trigonal Ti30Nb6WN39 [P-31m], rich: N by r²SCAN → surface energy of the most stable facet and termination in the N-rich limit 1.98 J/m^2
trigonal Au3Ti10N9 [P-3m1], rich: N by r²SCAN → surface energy of the most stable facet and termination in the N-rich limit 0.89 J/m^2, work function of the most stable termination of the lowest-energy surface in the N-rich limit 4.89 eV
monoclinic Ti8Mo3N12 [C2/m], rich: N by r²SCAN → surface energy of the most stable facet and termination in the N-rich limit 1.59 J/m^2, work function of the most stable termination of the lowest-energy surface in the N-rich limit 2.85 eV
trigonal Ti21Mo7N30 [P-31m], rich: N by r²SCAN → surface energy of the most stable facet and termination in the N-rich limit 1.52 J/m^2
hexagonal Hf6Zr7AsN12 [P-6m2], rich: N by r²SCAN → surface energy of the most stable facet and termination in the N-rich limit 0.97 J/m^2, work function of the most stable termination of the lowest-energy surface in the N-rich limit 5.29 eV
hexagonal Nb2W3Re3N12 [P-62m], rich: N by GGA-PBEsol → surface energy of the most stable facet and termination in the N-rich limit 1.08 J/m^2, work function of the most stable termination of the lowest-energy surface in the N-rich limit 7.41 eV
orthorhombic Sc2WRe5N12 [Amm2], rich: N by r²SCAN → surface energy of the most stable facet and termination in the N-rich limit 1.43 J/m^2, work function of the most stable termination of the lowest-energy surface in the N-rich limit 2.41 eV
hexagonal W9Re2N18 [P-62m], rich: N by r²SCAN → surface energy of the most stable facet and termination in the N-rich limit 1.49 J/m^2, work function of the most stable termination of the lowest-energy surface in the N-rich limit 6.95 eV
trigonal CuSc7Zr8N16 [P-3m1], rich: N by r²SCAN → surface energy of the most stable facet and termination in the N-rich limit 1.64 J/m^2, work function of the most stable termination of the lowest-energy surface in the N-rich limit 6.03 eV
tetragonal W2MoN3 [P4/mmm], rich: N by r²SCAN → surface energy of the most stable facet and termination in the N-rich limit 1.84 J/m^2, work function of the most stable termination of the lowest-energy surface in the N-rich limit 3.48 eV
monoclinic Ti8W3N12 [C2/m], rich: N by r²SCAN → surface energy of the most stable facet and termination in the N-rich limit 1.63 J/m^2, work function of the most stable termination of the lowest-energy surface in the N-rich limit 2.91 eV